Simulation summary

According to r²SCAN, CuGa3 [Immm] has an absorption of a small sphere in water (400 to 700 nm) of 6.3 μm²/μm³ and an absorption of a small sphere in water (700 to 1350 nm) of 2.3 μm²/μm³.
According to r²SCAN, Ca₈Mg₂Pd [C2/m] has an elastic constant (C11) of 32.7 GPa, an elastic constant (C12) of 15.5 GPa, an elastic constant (C13) of 19.5 GPa, an elastic constant (C22) of 39.8 GPa, an elastic constant (C23) of 12.2 GPa and an elastic constant (C33) of 42.0 GPa.